DFT results

SrPtGa2Ge (I4mm) (at 10 GPa) was studied in MS0, where its DOS near EF (about ±0.2 eV) equals 0.344 states/eV per atom.